Calculated properties

r2SCAN run on GaZnMg2Ba in I4mm, #107 finished: ħω_p = 4.24 eV, square root of the mean-square Fermi velocity = 5.65 ×10⁵ m/s, interconnect figure of merit ρλ = 17.5 ×10⁻¹⁶ Ω m², ħω_p,min = 3.75 eV, maximum plasma energy ħω_p = 5.08 eV, resistivity–mean free path product along the best axis = 15.1 ×10⁻¹⁶ Ω m²
r2SCAN run on Al2CaSi2 in P63/mmc, #194 finished: ħω_p = 2.06 eV, square root of the mean-square Fermi velocity = 4.78 ×10⁵ m/s, interconnect figure of merit ρλ = 59.7 ×10⁻¹⁶ Ω m², ħω_p,min = 1.95 eV, maximum plasma energy ħω_p = 2.27 eV, resistivity–mean free path product along the best axis = 48.9 ×10⁻¹⁶ Ω m²